substitutional Ru on a Si site at the C54 TiSi₂(001)/bilayer graphene coincidence interface (most stable site, one solute atom per 0.59 nm², matched at 1:4 surface cells, rotated by 0.1°, graphene strained by -2.8% and -3.4%, with a the shortest axis and c the longest) was studied in r2SCAN+rVV10 (remark: an idealized interface, with no sites tried inside the graphene), where its d_min(Ru-Si) at the Ru solute equals 2.33 angstrom, its d_min(Ru-Ti) at the Ru solute equals 2.72 angstrom, its net Bader charge of the Ru solute equals -1.12 e and its Voronoi polyhedral volume of the Ru solute atom equals 15.5 Å3.